Simulation summary

## BaSrNi2S6 (P-3m1), 2/2 superlattice
v2-sregTM results
remark: doubtful: the average over energy may be far from the value at the Fermi level itself, and can even change the other way
D(E) averaged from about 0.4 eV below to about 0.4 eV above E_F: 0.417 states/eV per atom

## MoPd2 (I4/mmm)
EAM (force field) results
volume: 15.8 Å³ per atom